[RPBE//r²SCAN+rVV10] bare TiN(100), reaction SiH4 → SiH3* + H* (dissociative adsorption), 1.16 nm² cell (remark: not checked against measurements; its electronic state is in doubt): adsorption energy before reaction (negative if bound) = 0.29 eV, reaction energy (from the separated reactants to the product) = 0.53 eV
[r²SCAN + Boltzmann transport with a constant mean free path] ZrRhGa (space group P-62m), r2SCAN structure (remark: this method missed its lab check; the bands' parts of the mean Hall coefficient nearly cancel, so unequal scattering could change even its sign; so anisotropic that a polycrystal's value can lie far from the mean): apparent carrier density from the size of the mean Hall coefficient at 295 K = 7.07 ×10²² cm⁻³, Hall mobility at 295 K per nm of mean free path = 0.492 cm²/(V s)
[ωB97M-V//r²SCAN+rVV10] bare α-Al2O3(0001), etch step HF(g) → F (on 1 Al) + H (on 1 O) (HF splitting its H-F bond, starting over Al and O), 1.37 nm² cell (remark: not checked against measurements): reaction energy (from the separated reactants to the product) = -2.37 eV
[harmonic transition-state theory on rev-vdW-DF2] the reaction CCCCC* → CCC* + C2* on Si-terminated IrSi(011) (axes b < a < c) (remark: this method missed its lab check on barriers): log10 of the forward rate constant in s⁻¹ (200 °C) = -1.2, log10 of the forward rate constant in s⁻¹ (300 °C) = 1.2, log10 of the forward rate constant in s⁻¹ (400 °C) = 2.8, log10 of the backward rate constant in s⁻¹ (300 °C, per site at unit coverages) = 5.0